DFT results

1. Cl5Cs2ITc (I4mm): r²SCAN+rVV10 mean Bader charge (Cs) 0.87 e, mean Bader charge (Tc) 1.61 e, mean Bader charge (I) -0.38 e, mean Bader charge (Cl) -0.59 e